Computed values

Within r2SCAN, Ta impurity at the (20-21) symmetric tilt boundary with [1-210] tilt axis in hexagonal close-packed Ru (one solute per 0.72 nm² of boundary area) (remark: this method missed its lab check) is found to have a solute segregation energy to the lowest-energy site from a substitutional site in bulk Ru (negative if bound) of -0.54 eV.